Calculated properties

When a T-phase (P42/nmc) HfO₂ (101) film with 5 layers of metal ions and vacuum on both sides (hkl in the 3.6 × 3.6 × 5.2 Å cell setting, 3 H₂O/45 Å² adsorbed on each face) is calculated with r2SCAN+rVV10 (remark: not checked against measurements; it may have no barrier to the lower form; only metastable), the excess energy over the bulk monoclinic (P21/c) polymorph and free H₂O molecules at 0 K is 136.6 meV per cation and the E_rel with respect to the lowest minimum located for this film is 24 meV per cation.
When a Pca2_1 ZrO₂ (100) slab in vacuum (8 cation layers) (P ∥ c, 2 H₂O(ads) per face, 26 Å² cell) is calculated with HSE06 on r2SCAN+rVV10 geometries (remark: not checked against measurements), the excess energy over the bulk monoclinic (P21/c) polymorph and free H₂O molecules at 0 K is 59.9 meV per cation and the relative energy of the parent bulk polymorph, referenced to bulk monoclinic P21/c is 62.7 meV per cation.
We ran HSE06 on r2SCAN+rVV10 geometries on a free-standing (111) slab of monoclinic (P21/c) Hf₀.₅Zr₀.₅O₂ with 2 cation layers (alternating planes of hafnium and zirconium, uptake of 4 H₂O per 49 Å² cell on each face) (remark: not checked against measurements) and found that its excess energy over the bulk monoclinic (P21/c) polymorph and free H₂O molecules at 0 K is -59.0 meV per cation.